Computed values

HSE06 run on monoclinic O₂Zr, Mg-on-Zr substitution complexed with a Mg-on-Zr substitution (Mg_Zr–Mg_Zr) finished: complex binding energy (Mg_Zr (q = -2) + Mg_Zr (q = 0) → (Mg_Zr–Mg_Zr) (q = -2), energy cost of separating the pair) = 0.58 eV, complex binding energy (Mg_Zr (q = -2) + Mg_Zr (q = -2) → (Mg_Zr–Mg_Zr) (q = -4), energy cost of separating the pair) = -0.60 eV
PBE0 run on monoclinic HfO₂, Si-on-Hf substitution complexed with a Ca-on-Hf substitution (Si_Hf–Ca_Hf) (remark: some electrons of Ca_Hf–Si_Hf(-4) may be the host's own; Ca_Hf–Si_Hf(-4) may not be converged; some electrons of Si_Hf(-2) may be the host's own) finished: complex binding energy (Ca_Hf (q = -2) + Si_Hf (q = -2) → (Ca_Hf–Si_Hf) (q = -4), energy cost of separating the pair) = -0.36 eV
HSE06 run on 4H-SiC (space group P63mc), Ti on Si's site next to interstitial H finished: complex binding energy (Fermi energy at the valence band edge, energy cost of separating the pair) = 0.91 eV, complex binding energy (Fermi energy at mid-gap, energy cost of separating the pair) = 0.91 eV, complex binding energy (Fermi energy at the conduction band edge, energy cost of separating the pair) = 0.65 eV, complex binding energy (neutral pair from neutral constituents, energy cost of separating the pair) = 1.13 eV
r2SCAN run on sapphire (Al₂O₃), interstitial Cu atom complexed with a Ga-on-Al substitution (Cuᵢ–Ga_Al) (remark: the host may rearrange around Ga_Al–Cu_i(-1); the host may rearrange around Cu_i(-1)) finished: complex binding energy (Ga_Al (q = 0) + Cuᵢ (q = -1) → (Ga_Al–Cuᵢ) (q = -1), energy cost of separating the pair) = 1.61 eV